HSE06 (partly with r²SCAN force constants) + T-matrix run on zinc-blende indium monophosphide, C_In, charge state +1 (remark: not checked against measurements; the defect's scattering is probably a little low; a weak resonance can come from the cell's size) finished: resonance frequency for phonon scattering = 3.2 THz
PBEsol (partly with r²SCAN force constants) + T-matrix run on 3C-SiC (F-43m), Nb on C's site, charge +1, Nb relaxed off the site (remark: not checked against measurements; the defect's scattering is probably a little low; a weak resonance can come from the cell's size; from a small supercell, whose images affect the defect strongly) finished: resonance frequency for phonon scattering = 3.7 THz
r²SCAN + T-matrix run on cubic diamond (carbon), Zr_C, uncharged (remark: not checked against measurements) finished: resonance frequency for phonon scattering = 5.0 THz
PBEsol (partly with r²SCAN force constants) + T-matrix run on cubic boron monoarsenide, Al_B, uncharged (remark: not checked against measurements) finished: resonance frequency for phonon scattering = 3.8 THz